* C15b Cu<sub>5</sub>Zr: r2SCAN Fermi velocity v<sub>F</sub> (rms) 0.39 ×10⁶ m/s, logarithmic moment ω<sub>ln</sub> of the Eliashberg function 16 meV, ħω̄_2 18 meV, Eliashberg function moment 2∫ω α²F(ω) dω 150 meV², λ-weighted median phonon energy 16 meV, maximum phonon energy 44 meV
* Ti4SiN2 [Cmcm]: r2SCAN Fermi velocity v<sub>F</sub> (rms) 0.29 ×10⁶ m/s, logarithmic moment ω<sub>ln</sub> of the Eliashberg function 31 meV, ħω̄_2 39 meV, Eliashberg function moment 2∫ω α²F(ω) dω 600 meV², λ-weighted median phonon energy 30 meV, maximum phonon energy 74 meV
* ω-Hf: PBEsol+SOC Fermi velocity v<sub>F</sub> (rms) 0.40 ×10⁶ m/s, logarithmic moment ω<sub>ln</sub> of the Eliashberg function 11 meV, ħω̄_2 12 meV, Eliashberg function moment 2∫ω α²F(ω) dω 65 meV², λ-weighted median phonon energy 11 meV, maximum phonon energy 20 meV
* B<sub>4</sub>Ta<sub>3</sub> [Immm]: r2SCAN Fermi velocity v<sub>F</sub> (rms) 0.78 ×10⁶ m/s, logarithmic moment ω<sub>ln</sub> of the Eliashberg function 30 meV, ħω̄_2 46 meV, Eliashberg function moment 2∫ω α²F(ω) dω 780 meV², λ-weighted median phonon energy 22 meV, maximum phonon energy 98 meV
* As<sub>3</sub>In<sub>4</sub>S [I-42m]: r2SCAN Fermi velocity v<sub>F</sub> (rms) 0.71 ×10⁶ m/s, logarithmic moment ω<sub>ln</sub> of the Eliashberg function 9.3 meV, ħω̄_2 15 meV, Eliashberg function moment 2∫ω α²F(ω) dω 94 meV², λ-weighted median phonon energy 7.2 meV, maximum phonon energy 27 meV
* B2 CaHg: PBEsol+SOC Fermi velocity v<sub>F</sub> (rms) 0.71 ×10⁶ m/s, logarithmic moment ω<sub>ln</sub> of the Eliashberg function 7.2 meV, ħω̄_2 11 meV, Eliashberg function moment 2∫ω α²F(ω) dω 45 meV², λ-weighted median phonon energy 6.0 meV, maximum phonon energy 23 meV
* IrSn<sub>2</sub> [Fm-3m]: PBEsol+SOC Fermi velocity v<sub>F</sub> (rms) 0.71 ×10⁶ m/s, logarithmic moment ω<sub>ln</sub> of the Eliashberg function 11 meV, ħω̄_2 14 meV, Eliashberg function moment 2∫ω α²F(ω) dω 90 meV², λ-weighted median phonon energy 13 meV, maximum phonon energy 22 meV
* Ga<sub>2</sub>Ni [I4/mmm]: r2SCAN Fermi velocity v<sub>F</sub> (rms) 0.86 ×10⁶ m/s, logarithmic moment ω<sub>ln</sub> of the Eliashberg function 15 meV, ħω̄_2 18 meV, Eliashberg function moment 2∫ω α²F(ω) dω 120 meV², λ-weighted median phonon energy 15 meV, maximum phonon energy 39 meV
* ThCr2Si2-type Ir<sub>2</sub>Si<sub>2</sub>Tb: r2SCAN Fermi velocity v<sub>F</sub> (rms) 0.56 ×10⁶ m/s, logarithmic moment ω<sub>ln</sub> of the Eliashberg function 20 meV, ħω̄_2 29 meV, Eliashberg function moment 2∫ω α²F(ω) dω 300 meV², λ-weighted median phonon energy 14 meV, maximum phonon energy 60 meV
* CsCl-type AgLi: r2SCAN Fermi velocity v<sub>F</sub> (rms) 1.14 ×10⁶ m/s, logarithmic moment ω<sub>ln</sub> of the Eliashberg function 8.6 meV, ħω̄_2 20 meV, Eliashberg function moment 2∫ω α²F(ω) dω 160 meV², λ-weighted median phonon energy 7.7 meV, maximum phonon energy 46 meV
* Ge<sub>2</sub>Zn<sub>2</sub>Zr [Cmcm]: r2SCAN Fermi velocity v<sub>F</sub> (rms) 0.54 ×10⁶ m/s, logarithmic moment ω<sub>ln</sub> of the Eliashberg function 15 meV, ħω̄_2 18 meV, Eliashberg function moment 2∫ω α²F(ω) dω 150 meV², λ-weighted median phonon energy 17 meV, maximum phonon energy 29 meV
* Ga<sub>2</sub>Ni<sub>6</sub>Y<sub>3</sub> [Im-3m]: r2SCAN Fermi velocity v<sub>F</sub> (rms) 0.22 ×10⁶ m/s, logarithmic moment ω<sub>ln</sub> of the Eliashberg function 16 meV, ħω̄_2 17 meV, Eliashberg function moment 2∫ω α²F(ω) dω 120 meV², λ-weighted median phonon energy 15 meV, maximum phonon energy 33 meV
* BaLaRh<sub>4</sub> [F-43m]: r2SCAN Fermi velocity v<sub>F</sub> (rms) 0.43 ×10⁶ m/s, logarithmic moment ω<sub>ln</sub> of the Eliashberg function 12 meV, ħω̄_2 13 meV, Eliashberg function moment 2∫ω α²F(ω) dω 87 meV², λ-weighted median phonon energy 12 meV, maximum phonon energy 26 meV
* As<sub>2</sub>CaNi<sub>2</sub>Zr [P6<sub>3</sub>/mmc]: r2SCAN Fermi velocity v<sub>F</sub> (rms) 0.45 ×10⁶ m/s, logarithmic moment ω<sub>ln</sub> of the Eliashberg function 13 meV, ħω̄_2 15 meV, Eliashberg function moment 2∫ω α²F(ω) dω 91 meV², λ-weighted median phonon energy 12 meV, maximum phonon energy 38 meV
* Au<sub>2</sub>Si<sub>2</sub>Sr [I4/mmm]: r2SCAN Fermi velocity v<sub>F</sub> (rms) 0.91 ×10⁶ m/s, logarithmic moment ω<sub>ln</sub> of the Eliashberg function 12 meV, ħω̄_2 21 meV, Eliashberg function moment 2∫ω α²F(ω) dω 200 meV², λ-weighted median phonon energy 7.8 meV, maximum phonon energy 48 meV
* CaIrGe3 [I4mm]: r2SCAN Fermi velocity v<sub>F</sub> (rms) 0.65 ×10⁶ m/s, logarithmic moment ω<sub>ln</sub> of the Eliashberg function 13 meV, ħω̄_2 16 meV, Eliashberg function moment 2∫ω α²F(ω) dω 130 meV², λ-weighted median phonon energy 14 meV, maximum phonon energy 33 meV
* Ba<sub>4</sub>Bi<sub>3</sub> [I-43d]: r2SCAN Fermi velocity v<sub>F</sub> (rms) 0.19 ×10⁶ m/s, logarithmic moment ω<sub>ln</sub> of the Eliashberg function 6.2 meV, ħω̄_2 7.2 meV, Eliashberg function moment 2∫ω α²F(ω) dω 22 meV², λ-weighted median phonon energy 6.4 meV, maximum phonon energy 12 meV
* Au<sub>2</sub>Si<sub>2</sub>Y [I4/mmm]: PBEsol+SOC Fermi velocity v<sub>F</sub> (rms) 0.77 ×10⁶ m/s, logarithmic moment ω<sub>ln</sub> of the Eliashberg function 13 meV, ħω̄_2 20 meV, Eliashberg function moment 2∫ω α²F(ω) dω 150 meV², λ-weighted median phonon energy 12 meV, maximum phonon energy 60 meV
* AuIn<sub>3</sub>Sr [I4mm]: r2SCAN Fermi velocity v<sub>F</sub> (rms) 0.93 ×10⁶ m/s, logarithmic moment ω<sub>ln</sub> of the Eliashberg function 8.0 meV, ħω̄_2 10 meV, Eliashberg function moment 2∫ω α²F(ω) dω 47 meV², λ-weighted median phonon energy 8.6 meV, maximum phonon energy 22 meV
* half-Heusler CuMgSb [F-43m]: PBEsol+SOC Fermi velocity v<sub>F</sub> (rms) 0.63 ×10⁶ m/s, density of states at the Fermi level for both spins 0.14 per eV per atom, electron–phonon mass-enhancement parameter λ 0.13, electron-phonon coupling parameter for transport 0.13, phonon energy ħω where cumulative λ<sub>tr</sub>(ω) reaches λ<sub>tr</sub>/2 15 meV, phonon energy at 50% accumulation of the 77 K electrical resistivity 12 meV
* Al<sub>2</sub>Ge<sub>2</sub>La [P-3m1]: r2SCAN Fermi velocity v<sub>F</sub> (rms) 0.69 ×10⁶ m/s, logarithmic moment ω<sub>ln</sub> of the Eliashberg function 15 meV, ħω̄_2 20 meV, Eliashberg function moment 2∫ω α²F(ω) dω 150 meV², λ-weighted median phonon energy 14 meV, maximum phonon energy 38 meV
* AuGe<sub>4</sub>Ni<sub>2</sub> [R-3m]: r2SCAN Fermi velocity v<sub>F</sub> (rms) 0.78 ×10⁶ m/s, logarithmic moment ω<sub>ln</sub> of the Eliashberg function 12 meV, ħω̄_2 16 meV, Eliashberg function moment 2∫ω α²F(ω) dω 110 meV², λ-weighted median phonon energy 13 meV, maximum phonon energy 32 meV
* La2PtAuAl6 [P4mm]: r2SCAN Fermi velocity v<sub>F</sub> (rms) 0.55 ×10⁶ m/s, logarithmic moment ω<sub>ln</sub> of the Eliashberg function 16 meV, ħω̄_2 22 meV, Eliashberg function moment 2∫ω α²F(ω) dω 200 meV², λ-weighted median phonon energy 13 meV, maximum phonon energy 43 meV
* Ni<sub>2</sub>Sc<sub>2</sub>Sn [P4/mbm]: PBEsol+SOC Fermi velocity v<sub>F</sub> (rms) 0.40 ×10⁶ m/s, logarithmic moment ω<sub>ln</sub> of the Eliashberg function 16 meV, ħω̄_2 19 meV, Eliashberg function moment 2∫ω α²F(ω) dω 150 meV², λ-weighted median phonon energy 17 meV, maximum phonon energy 32 meV
* CuIn<sub>3</sub>La<sub>3</sub>Pt<sub>2</sub> [P-62m]: r2SCAN Fermi velocity v<sub>F</sub> (rms) 0.46 ×10⁶ m/s, logarithmic moment ω<sub>ln</sub> of the Eliashberg function 10 meV, ħω̄_2 12 meV, Eliashberg function moment 2∫ω α²F(ω) dω 54 meV², λ-weighted median phonon energy 10 meV, maximum phonon energy 22 meV
* SmCuCd [P-62m]: r2SCAN Fermi velocity v<sub>F</sub> (rms) 0.43 ×10⁶ m/s, logarithmic moment ω<sub>ln</sub> of the Eliashberg function 9.7 meV, ħω̄_2 11 meV, Eliashberg function moment 2∫ω α²F(ω) dω 64 meV², λ-weighted median phonon energy 9.7 meV, maximum phonon energy 23 meV
* MoSi2-type PdZr<sub>2</sub>: r2SCAN Fermi velocity v<sub>F</sub> (rms) 0.52 ×10⁶ m/s, logarithmic moment ω<sub>ln</sub> of the Eliashberg function 12 meV, ħω̄_2 14 meV, Eliashberg function moment 2∫ω α²F(ω) dω 86 meV², λ-weighted median phonon energy 10 meV, maximum phonon energy 28 meV
* Ga<sub>4</sub>Ti<sub>2</sub>Zr [I4/mmm]: r2SCAN Fermi velocity v<sub>F</sub> (rms) 0.40 ×10⁶ m/s, logarithmic moment ω<sub>ln</sub> of the Eliashberg function 16 meV, ħω̄_2 20 meV, Eliashberg function moment 2∫ω α²F(ω) dω 180 meV², λ-weighted median phonon energy 13 meV, maximum phonon energy 41 meV
* Ca<sub>3</sub>Ga<sub>4</sub>Mg<sub>4</sub> [Immm]: r2SCAN Fermi velocity v<sub>F</sub> (rms) 0.49 ×10⁶ m/s, logarithmic moment ω<sub>ln</sub> of the Eliashberg function 13 meV, ħω̄_2 17 meV, Eliashberg function moment 2∫ω α²F(ω) dω 120 meV², λ-weighted median phonon energy 13 meV, maximum phonon energy 36 meV
* Ta<sub>2</sub>Te<sub>3</sub> [C2/m]: r2SCAN Fermi velocity v<sub>F</sub> (rms) 0.29 ×10⁶ m/s, logarithmic moment ω<sub>ln</sub> of the Eliashberg function 9.0 meV, ħω̄_2 12 meV, Eliashberg function moment 2∫ω α²F(ω) dω 66 meV², λ-weighted median phonon energy 9.0 meV, maximum phonon energy 27 meV
* Tm$_{2}$Ni$_{2}$Sn [P4/mbm]: r2SCAN Fermi velocity v<sub>F</sub> (rms) 0.49 ×10⁶ m/s, logarithmic moment ω<sub>ln</sub> of the Eliashberg function 12 meV, ħω̄_2 14 meV, Eliashberg function moment 2∫ω α²F(ω) dω 72 meV², λ-weighted median phonon energy 12 meV, maximum phonon energy 24 meV
* Al<sub>16</sub>Pd<sub>7</sub>Zr<sub>6</sub> [Fm-3m]: r2SCAN Fermi velocity v<sub>F</sub> (rms) 0.45 ×10⁶ m/s, density of states at the Fermi level for both spins 0.23 per eV per atom, electron–phonon mass-enhancement parameter λ 0.33, electron-phonon coupling parameter for transport 0.31, phonon energy ħω where cumulative λ<sub>tr</sub>(ω) reaches λ<sub>tr</sub>/2 13 meV, phonon energy at 50% accumulation of the 77 K electrical resistivity 9.5 meV